(101)-oriented alpha-ThSi2-type lanthanum disilicide surface, outermost layer La, subsurface Si
functional: DFT (r2SCAN)
outward relaxation of surface La atoms relative to the slab center: -0.27 Å

(010)-oriented CaCuSn3 surface (No. 65), outermost layer 2 Sn, subsurface Cu
functional: DFT (r2SCAN)
outward relaxation of surface Sn atoms relative to the slab center: 0.24 Å

(11-1)-oriented AsLaO3 surface (No. 11), outermost layer O, subsurface AsO
functional: DFT (r2SCAN)
outward relaxation of surface O atoms relative to the slab center: -0.12 Å

(011)-oriented Ag2Ca surface (No. 74), outermost layer CaAg, subsurface Ag
functional: DFT (r2SCAN)
outward relaxation of surface Ag atoms relative to the slab center: -0.14 Å
outward relaxation of surface Ca atoms relative to the slab center: -0.09 Å

(001)-oriented IrLaPSi surface (No. 129), outermost layer P, subsurface La
functional: DFT (r2SCAN)
outward relaxation of surface P atoms relative to the slab center: 0.03 Å

(20-21)-oriented hexagonal perovskite barium nickel trioxide surface, outermost layer a half layer of Ni, subsurface O
functional: r2SCAN+U
outward relaxation of surface Ni atoms relative to the slab center: -0.27 Å

(10-10)-oriented PdSnU surface (No. 194), outermost layer PdSn, subsurface 2 U
functional: DFT (r2SCAN)
outward relaxation of surface Pd atoms relative to the slab center: -0.22 Å
outward relaxation of surface Sn atoms relative to the slab center: 0.02 Å

(10-10)-oriented Nb3NiS6 surface (No. 182), outermost layer a half layer of Nb2S4, subsurface NiNb2S4
functional: DFT (r2SCAN)
outward relaxation of surface Nb atoms relative to the slab center: -0.30 Å

(100)-oriented CaIn4Rh surface (No. 51), outermost layer a half layer of In, subsurface In and CaRhIn
functional: DFT (r2SCAN)
outward relaxation of surface In atoms relative to the slab center: 0.21 Å

PZT 75/25 (Pb4Zr3TiO12) (No. 8), (010) surface, outermost layer a half layer of Pb2Zr2O2, subsurface O
functional: DFT (r2SCAN)
outward relaxation of surface Pb atoms relative to the slab center: -0.50 Å
outward relaxation of surface Zr atoms relative to the slab center: -0.11 Å
outward relaxation of surface O atoms relative to the slab center: 0.32 Å

(110)-oriented Zr(C2O4)(OH)2 surface (No. 15), outermost layer O, subsurface CH
functional: DFT (r2SCAN)
outward relaxation of surface O atoms relative to the slab center: 0.01 Å

(001)-oriented CdMg3Te4 surface (No. 115), outermost layer a half layer of Cd, subsurface Te
functional: r2SCAN+rVV10
outward relaxation of surface Cd atoms relative to the slab center: -1.49 Å

(001)-oriented La6S2Se3Si surface (No. 12), outermost layer a half layer of Se, subsurface La, S, La, Se and La
functional: r2SCAN+rVV10
outward relaxation of surface Se atoms relative to the slab center: 0.04 Å

(010)-oriented Ca6SSe5 surface (No. 12), outermost layer Ca2Se2, subsurface Ca2SeS
functional: r2SCAN+rVV10
outward relaxation of surface Ca atoms relative to the slab center: -0.18 Å
outward relaxation of surface Se atoms relative to the slab center: 0.03 Å

TiV3O8 (Cm), (010) surface, ending in TiV3O8 over TiV3O8
functional: DFT (r2SCAN)
outward relaxation of surface Ti atoms relative to the slab center: -0.06 Å

(001)-oriented Al2PSb surface (No. 122), outermost layer a half layer of Al, subsurface SbP
functional: r2SCAN+rVV10
outward relaxation of surface Al atoms relative to the slab center: -1.64 Å